Calculated properties

- wurtzite ZnO (P6_3mc), Ga dopant on a Zn site next to a vacant Zn site, charge +1, spin 1, about Cs symmetry, nucleus: Zn with 4 O at 1.93 to 2.01 Å, 2.01 Å from the atom with the most spin, mean of 2 alike: DD-PBE0 on HSE06 geometries quadrupole coupling eQVzz/h of ⁶⁷Zn 17.4 MHz, net spin on the atom (in its Voronoi cell) 0.008 electrons